Simulation summary

| Compound | Space group | System | Functional | Result | experiment |
|---|---|---|---|---|---|
| orthorhombic W₂RhPt₅ | Amm2 | - | DFT-r2SCAN | bare plasma frequency ω_pl 3.81 eV; root mean square (RMS) electron velocity on the Fermi surface 5.03 ×10⁵ m/s; electrical resistivity times electron MFP 18.3 ×10⁻¹⁶ Ω m²; smallest principal plasma frequency 2.42 eV; maximum Drude plasma frequency 4.36 eV; ρλ along the most favorable axis 14.0 ×10⁻¹⁶ Ω m² | - |
| BaMg(SO4)2 | R-3 | - | DFT-r2SCAN | VB1–VB2 splitting 0.00 eV | - |
| triclinic chromium(III) selenide | P1̄ | - | DFT-HSE06 | calculated single-spin-channel band gap 1.88 eV | - |
| monoclinic Ta₂SiTe₄ | P2₁/c | - | r2SCAN+SOC | VB spin splitting 0.00 meV; spin-splitting coefficient α_VB 0.00 eV Å; SOC-induced conduction-band spin splitting 0.00 meV; CB spin-splitting coefficient α 0.00 eV Å | - |
| monoclinic Mg₂NiGa₂ | C2/m | - | DFT-r2SCAN | worst-axis ρ_0λ 16.7 ×10⁻¹⁶ Ω m² | - |
| monoclinic ZrNbNiP | P2₁/m | - | DFT-r2SCAN | 450 nm reflectance 50 %; 550 nm reflectance 46 %; 633 nm reflectance 47 %; 650 nm reflectance 48 % | - |
| triclinic Na₅UO₂(HSO₄)(SO₄)₃·H₂O | P1̄ | - | DFT-r2SCAN | E_f -1.92 eV atom⁻¹ | - |
| monoclinic MgPt₃Sn₅ | C2/c | - | DFT-r2SCAN | worst-axis ρ_0λ 20.9 ×10⁻¹⁶ Ω m² | - |
| Sr2CaV2O8 | R-3m | - | DFT-r2SCAN | shortest V–O distance 1.67 angstrom; shortest Sr–O distance 2.35 angstrom; shortest Ca–O distance 2.52 angstrom | - |
| trigonal CaMnSnBr₆ | P3̄1c | - | r2SCAN+U+rVV10 | atomic volume 30.9 A^3/atom | - |
| hexagonal PrAuSn | P6₃mc | - | DFT-r2SCAN | 5p orbital population per Sn atom (occupied states) 3.1; occupied Sn 5p band center relative to the Fermi level -2.81 eV | - |
| monoclinic CuRu₂O₆ | C2 | - | r2SCAN+U | magnetic moment per atom 0.04 μB/atom | - |
| monoclinic RbInO | C2/m | - | r2SCAN+rVV10 | avg. Bader charge (Rb) 0.76 e; avg. Bader charge (In) 0.58 e; avg. Bader charge (O) -1.35 e | - |
| Sr3In2As4 | Pnnm | - | r2SCAN+rVV10 | C11 51.2 GPa; C12 27.7 GPa; C13 30.0 GPa; C22 91.5 GPa; C23 34.4 GPa; C33 100 GPa | - |
| cubic FrCaH₃ | Pm3̄m | - | DFT-HSE06 | calculated E_g^dir 3.98 eV; calculated energy gap including spin-orbit interaction 3.78 eV; calculated lowest direct energy gap with spin–orbit effects 3.78 eV | - |
| Nd3S2Br5 | Pnma | - | r2SCAN+rVV10 | E_f -2.27 eV atom⁻¹ | - |
| triclinic C₄H₃Cl₄O₄Rb | P1̄ | - | r2SCAN+rVV10 | conduction-band effective mass 9.40 mₑ | - |
| LaGaSe2 | Pm | - | r2SCAN+rVV10 | effective mass of electrons at an angle of 3° to the crystallographic a axis 0.36 mₑ; m_e* along b 0.49 mₑ; m_e* at 3° from the ab-plane normal 1.4 mₑ | - |
| RhIr4 | R-3m | 193Ir Mössbauer spectrum | DFT-r2SCAN | ⟨δ⟩ relative to Ir metal 0.14 mm/s | - |
| tetragonal TaMo₇ | P4/mmm | - | DFT-r2SCAN | C11 420 GPa; C12 218 GPa; C13 157 GPa; C33 477 GPa; C44 101 GPa; C66 160 GPa | - |
| hexagonal strontium oxide | P6₃/mmc | - | DFT-r2SCAN | ratio of bulk modulus to shear modulus 1.76; v_l 5.68 km/s; shear sound velocity 3.23 km/s; average sound speed v_avg 3.59 km/s; T_D 415 K; minimum lattice thermal conductivity κ_min 1.0 W/m·K | SrO (Fm-3m): transverse speed of sound = 3.43 km/s (300 K, Hill average of single-crystal elastic constants); SrO (phase not stated): longitudinal speed of sound = 5.899 km/s (80 K, Hill average of single-crystal elastic constants); SrO (rock salt, Fm-3m): Debye temperature = 438.1 K (298 K, from elastic constants, Hill average of single-crystal elastic constants, ultrasonic pulse) |
| tetragonal Ba₂La₄Bi₃N₂ | I4/mmm | - | r2SCAN+rVV10 | La quadrupolar coupling constant C_Q (absolute value) 129 MHz; highest La NQR frequency 27.3 MHz; V_zz(N) 1.92 ×10²¹ V/m²; asymmetry parameter of the electric field gradient at N 0.00; N quadrupolar coupling constant C_Q (absolute value) 0.948 MHz; highest N NQR frequency 0.711 MHz | - |
| SrAl2(P2O7)2 | P-1 | - | GW (G₀W₀@r2SCAN) | calculated band gap 8.97 eV | - |
| cubic Rb₂NaTlF₆ | Fm3̄m | - | DFT-r2SCAN | energy above the hull (EAH) 0.0 meV atom⁻¹; crystal binding energy relative to isolated atoms 3.67 eV atom⁻¹; mass density 5.01 g/cc; formation energy per atom including spin-orbit coupling -2.662 eV atom⁻¹ | - |